Simulation summary

As substituting for Si at the Σ5 (310)[001] symmetric tilt grain boundary in diamond-cubic Si, charge +1e, solute coverage 1/0.94 nm⁻² by HSE06 (remark: not checked against measurements; no finite-size charge correction) -> segregation energy from a substitutional site in bulk Si (negative if bound) (most stable site) -0.13 eV